Simulation summary

HSE06+D3(BJ) gives Br at the S position (Br_S) (site 1 of 4) in ZrTeS4 [Pmn21, no. 31] (1 in 16) (remark: doubtful: it includes the strain energy of another functional's geometry) an energy of substitution of 0.5 eV.